First-principles data

According to HSE06+D3(BJ), InAlGa₂TeSe₃ [No. 8] (+1.6% biaxial strain in (100), no Poisson relaxation) has a calculated E_gap of 1.19 eV. According to GW (G0W0 from r²SCAN), SrC₂N₂Se₂ [No. 15] (constrained to the CaC₂N₂Se₂ lattice) has a calculated E_gap of 5.37 eV.